{"compound": "Sr4PSe2", "space_group": "P21/m", "system": "C substituting for P, 1 in 4", "method": "r²SCAN", "cell length a [Å]": 4.295, "lattice parameter b [Å]": 14.60, "cell parameter along the c axis [Å]": 7.493, "average nearest-neighbor distance at the 6-coordinate dopant site [Å]": 2.837, "per-atom volume change ΔV/V_0 [%]": -1.740}